Calculations on tricarbonyl(cycloheptatriene)molybdenum adsorbed on a full inhibitor layer of butanethiol (bound by BuSH → C4H9S* + ½ H2; 5.6 per nm²) on clean TiN (100) facet (1.78 nm² supercell) with r²SCAN+rVV10 (remark: not checked against measurements; its electronic state is in doubt; the reference layer relaxed to a lower form) yield a molecular ΔE_ads (negative for binding) of -0.45 eV.
With r²SCAN+rVV10//rev-vdW-DF2, we obtain for N–O bond scission of NO* to N* + O* over the Al/Ir termination of IrAl(110) (remark: not checked against measurements) an energy of reaction with all species adsorbed separately of -1.84 eV.